First-principles data

With GLLB-SC, we obtain for orthorhombic Cu₃NbSe₂S₂ (space group Cmm2, #35) (+1% biaxial strain in the (001) plane, other dimensions held) a me* of 1.09 m0.